Formula; System; Method; Remark; Result
amorphous indium zinc oxide with an atomic In:Zn ratio of 1:2; "O atom (of a hydroxyl; neighbours In at 2.18 Å (which has 6 O), In at 2.19 Å (6 O); H at 0.967 Å; 0.97 Å from the defect) at an O vacancy holding two H (charge +2; as one H on metal and a hydroxyl; the missing O was bonded to 2 In and 2 Zn; nearest metals Zn at 1.9 Å, In at 2.4 Å, Zn at 2.7 Å, In at 2.7 Å and Zn at 3.1 Å)"; r2SCAN ΔSCF; "a learned potential made the glass; without the cell's charged background, about 0.2 eV higher per unit of positive charge"; ΔBE(O 1s) relative to the O mean in the defect-free film 1.52 eV
bare RuAl(110); ordered monolayer of the thiol C12H26S (R-SH → RS* + ½ H2, R = dodecyl), 5.32 molecules per nm², 2 per cell; optB88-vdW on rev-vdW-DF2 geometries; "not checked against measurements; r2SCAN+rVV10's magnetism here may be an artefact"; per-molecule reaction energy ΔEr (from the uncoated surface and gaseous reactant, ΔEr < 0 favorable) -3.28 eV